When HfSe4 (space group P4/mcc) is calculated with PET-OMAD-S (machine-learned potential), the volume is 23.6 Å³/atom.
We ran HISS on Al on the Mg site (next to 3 In, 3 Ir, 4 Mg and 1 Ni) in In2NiIrMg4 (space group P-6m2) (doped with 25% aluminum) and found that its density of states within about 0.4 eV of the Fermi level is 0.290 states/eV per atom.
When the (100) InPt2Sr2 surface (space group C2/c) (d_slab = 5.0 Å) is calculated with r2SCAN+D3(BJ)-ATM (remark: doubtful: it includes the strain energy of another functional's geometry), the surface energy is 0.93 J/m2.
We ran PBEsol+SOC on Zr on the Np site in Al3Np (space group Pm-3m) (1 out of 8) (remark: not the ground state) and found that its density of states within about 0.4 eV of the Fermi level is 1.266 states/eV per atom, its net spin moment of the cell is 23.42 μB, its largest spin moment on one atom is 3.127 μB and its largest orbital moment on one atom, in size is 3.100 μB.
We ran r2SCAN meta-GGA on a neutral S-on-Se antisite defect in Zn4SSeTe2 (space group I-4) (32-atom supercell, referenced to the pure elements) and found that its formation energy is -0.15 eV.
We ran DD-PBE0 on Zn2SiO5 (space group Imm2) and found that its computed widest gap near the Fermi level is 6.437 eV and its computed gap between filled and empty levels is 6.437 eV.
We ran r2SCAN+SOC on Al5RhY (space group P4/mmm) and found that its formation energy is -0.67 eV/atom.
When In on the Si site in Heusler Fe2MnSi (1 out of 8) is calculated with HSE06 hybrid DFT (remark: doubtful: the result may owe much to the strain of another method's geometry), the density of states within about 0.4 eV of the Fermi level is 0.438 states/eV per atom, the spin polarisation near the Fermi level is -38.21 %, the net spin moment of the cell is 65.96 μB and the largest spin moment on one atom is 3.485 μB.
We ran PET-OMat-S (machine-learned potential) on Li on the Cu site (site 1 of 4) in InCu8Mg3 (space group Cm) (1 out of 24) and found that its substitution energy is -0.13 eV.
When SiTe (space group Cmc2_1) is calculated with HSE06+D3, the lattice constant a is 3.815 Å, the lattice constant b is 14.96 Å, the lattice constant c is 4.051 Å, the density is 4.473 g/cm³, the mean distance to the nearest neighbour is 2.445 Å and the mean spacing of the layers is 7.480 Å.
When GaIn3As2Sb2 (space group C2) is calculated with HSE06 hybrid DFT, the computed widest gap near the Fermi level is 0.376 eV and the computed gap between filled and empty levels is 0.376 eV.
When the (100) Ga3NiLa surface (space group I-4m2) (d_slab = 4.2 Å) is calculated with HSE06 hybrid DFT, the work function is 3.93 eV.
We ran PBEsol+D3(BJ) on the (010) TlKO surface (space group C2/m) (d_slab = 3.6 Å) (remark: doubtful: it includes the strain energy of another functional's geometry) and found that its surface energy is 0.58 J/m2.
We ran PBE0 on Ag6SrF8 (space group R-3) and found that its computed widest gap near the Fermi level is 3.028 eV and its computed gap between filled and empty levels is 3.028 eV.
When a neutral Ir vacancy defect in NiIrSe4 (space group C2/m) (supercell of 36 atoms) is calculated with HSEsol, the density of states within about 0.4 eV of the Fermi level is 0.293 states/eV per atom.
When P on the N site in Ba2NH (space group R3m) (1 out of 7) is calculated with MACE-MPA-0 (machine-learned potential), the substitution energy is -0.60 eV.
When Ga5PAs3Sb (space group Cm) is calculated with DFT (PBEsol), the mean electron effective mass is 0.03 m_e.
We ran r2SCAN+SOC on B on the N site (next to 1 Mo and 5 Ta) in MoTa3N4 (space group P2/m) (1 out of 16) and found that its density of states within about 0.4 eV of the Fermi level is 0.305 states/eV per atom.
When the (10-10) AlV3Nb2 surface (space group P6_3/mmc) (d_slab = 4.2 Å) is calculated with r2SCAN meta-GGA, the computed band gap is 0.00 eV.
We ran HSE06 hybrid DFT on Sc on the Zn site in lithium niobate-type ZnGeO3 (1 out of 8) and found that its computed widest gap near the Fermi level is 3.342 eV and its computed gap between filled and empty levels is 0.000 eV.
When a (11-20)-cut slab of HfLa2MgO6 (approximately 11 Å thick) is calculated with SG4, the computed smallest direct gap is 3.936 eV.
We ran MACE-MPA-0 (machine-learned potential) on Ni on the Co site in Al6Rh2CoRu3 (space group Cmmm) (1 out of 4) and found that its substitution energy is -0.29 eV.
When Sn6PdPt2 (space group P-3m1) is calculated with PET-OMat-S (machine-learned potential), the formation energy is -0.42 eV/atom.
We ran rMS-RPBEl on Pd2W (space group Immm) and found that its density of states within about 0.2 eV of the Fermi level is 0.561 states/eV per atom and its mean Fermi velocity is 5.001 10⁵ m/s.
We ran DFT (PBEsol) on a neutral Cu vacancy defect (site 3 of 4) in Sn4Cu3Au (space group P-3m1) (supercell of 48 atoms) and found that its density of states within about 0.4 eV of the Fermi level is 0.347 states/eV per atom.
When Pd on the Rh site (next to 2 Al and 10 Rh) in AlRh7 (space group Fm-3m) (1 out of 28) is calculated with r2SCAN meta-GGA, the lattice constant a is 7.594 Å, the mean distance from the doped site to its 12 nearest neighbours is 2.702 Å and the change in volume per atom is 0.256 %.
We ran r2SCAN meta-GGA on Br on the Se site in PtHfS2Se2 (space group P-3m1) (1 out of 8) (remark: doubtful: it includes the strain energy of another functional's geometry) and found that its substitution energy is 0.79 eV.
We ran rev-vdW-DF2 on Zr3ThN4I4 (space group I4mm) and found that its hole mass (harmonic mean over directions) is 0.479 m_e.
When the (010) Zr5CN4 surface (space group Immm) (d_slab = 9.1 Å) is calculated with AM05, the work function is 2.12 eV.
When the (11-20) ZnHg2CdS4 surface (space group P3m1) (d_slab = 10.1 Å) is calculated with DFT (PBEsol), the ionization energy is 5.75 eV.
When the (110) InNaFr2F6 surface (space group Fm-3m) (d_slab = 12.7 Å) is calculated with HSE06 hybrid DFT, the electron affinity is 2.05 eV.
When the (11-20) ordered Ba0.75Ca0.25 surface (space group P-6m2) (d_slab = 8.4 Å) is calculated with vdW-DF3-opt2 (remark: doubtful: a label or description may not fit the structure that was computed), the work function is 2.61 eV.